Compound	Space group	Case	Theory	Trapping energy [eV]	Level above valence band [eV]	Distortion energy [eV]
calcite-type InBO3	R-3c	self-trapped hole	r2SCAN	0.49	1.46	0.97